First-principles data

* TiAlN2 (I41/amd), Zn migration by the vacancy mechanism, an ordered alloy, on N's site, paired with a vacancy of N: PBEsol on r2SCAN geometries (remark: the same calculation in r2SCAN missed its lab check) activation energy of diffusion at a fixed vacancy concentration 2.47 eV
* Ir (Fm-3m), free-standing 0.77 nm thick (100) film, 4 atomic layers, with 6.7 N atoms/nm² adsorbed in an ordered layer on the top face, 300 K, current along [011]: RPBE on rescaled r2SCAN geometries (remark: not checked against measurements) ballistic conductance per width 11.4 G₀/nm, ballistic conductance per cross-sectional area 1.13 ×10¹⁵ S/m², ratio to the bulk's ballistic conductance per area 0.569, ratio to the bulk's conductivity (at the same constant relaxation time) 0.396, ratio to the clean film's ballistic conductance (along the same crystal direction) 0.519
* the aqueous cleavage of the Si-N bond of Si(NH2)(OH)2-NH2 (a cluster model of silicon nitride) by HF with H3O⁺, 3 further explicit waters, etchant at 1 mol/L, its parts already together, an alternative to the lowest path found, associative path: DLPNO-CCSD(T)/CBS//B3LYP-D4 plus ωB97M-V/SMD solvation (remark: this method missed its lab check; ωB97M-V's Si-N barriers are far below those from measured etch rates) Gibbs energy barrier at 25 °C (largest rise from the reactants or any minimum reached first) 49.2 kJ/mol
* freestanding (001)-oriented tetragonal Hf0.5Zr0.5O2 (P42/nmc) thin film with a thickness of 6 cation layers, indexed using lattice parameters 3.6, 3.6 and 5.2 Å, Hf planes alternating with Zr planes, 1 O-to-NH exchange(s) per 26 Å² on each of the two surfaces: one-shot HSE06 on r2SCAN+rVV10 orbitals and geometries (remark: not checked against measurements; sensitive to the arrangement of H; the k-mesh can miss a band edge) ionisation energy (mean of both faces) 6.36 eV, electron affinity (mean of both faces) 2.15 eV, computed band gap (counting any surface states) 4.21 eV
* NH on Ni(111), cell cross-section 0.85 nm^2: rev-vdW-DF2 work function (1.2 per nm²) 4.99 eV, mean Bader charge per adsorbate (1.2 per nm²) -0.61 e, work function (4.7 per nm²) 3.99 eV, mean Bader charge per adsorbate (4.7 per nm²) -0.63 e, work function (7.1 per nm²) 3.40 eV, mean Bader charge per adsorbate (7.1 per nm²) -0.62 e
* a-SiO2 (4.1 OH/nm²), reaction O-H* + Mo(cht)(CO)3 → O-Mo(CO)3(cht·H)* (Mo(cht)(CO)3 = tricarbonyl(cycloheptatriene)molybdenum) at a full inhibitor layer of butylphosphonic acid (bound by BuPO3H2 + OH* → PC4H10O3* + H2O; 3.4 per nm²), less one molecule per cell,, surface cell area 1.45 nm², p = 10 Pa: transition-state theory on rev-vdW-DF2//r2SCAN+rVV10 (remark: not checked against measurements; one patch of a glass that a learned potential made; the product can fall back, so it assumes a further step that takes 1 s; the slab has a lower form; with estimated vibrations) log10 of the net rate per site in s⁻¹, ignoring competing reactions (150 °C) -24.4, log10 of the net rate per site in s⁻¹, ignoring competing reactions (250 °C) -22.5, log10 of the net rate per site in s⁻¹, ignoring competing reactions (350 °C) -21.1
* gas-phase dissociative ionization e⁻ + HfCp(OH) → Hf(OH) + Cp⁺ + 2 e⁻: ωB97M-V//ωB97X-D3(BJ) (remark: not checked against measurements; spin-contaminated) thermochemical threshold energy at 0 K 12.63 eV
* clean molybdenum (110) surface, reaction Ru(EtCp)2 → Ru(EtCp)* + EtCp* (Ru(EtCp)2 = bis(ethylcyclopentadienyl)ruthenium) at a full inhibitor layer of ethanol (bound by EtOH → C2H5O* + ½ H2; 5.9 per nm²), less one molecule per cell,, simulation cell cross-section 1.54 nm²: r2SCAN+rVV10 (remark: not checked against measurements; a spectator ligand has slipped on or left its metal; from a constrained structure, not a true saddle; the reference layer relaxed to a lower form; the top may be a constrained point on the way into the layer) transition-state energy (relative to the separated reactants) 1.70 eV, activation barrier (from the adsorbed state) 2.43 eV, shift of the transition-state energy by the inhibitor (inhibited less uninhibited surface, each at its best site) 4.18 eV